Calculations on c-C(CH₂CH₃)CH₂CHCHCHCH/Ru(10-11) with rev-vdW-DF2 (remark: this method missed its lab check) yield a formation energy referenced to gas-phase CH₄ and H₂ of 4.80 eV.

Calculations on Mo(PhEt) adsorbed on Mo(110) precovered with 8.0 O per nm² (1.12 nm² cell, PhEt: ethylbenzene) with r2SCAN+rVV10//rev-vdW-DF2 (remark: the same calculation in rev-vdW-DF2 missed its lab check on clean surfaces) yield a ΔEf (vs. Mo(s), CH₄(g), H₂(g)) of 7.84 eV.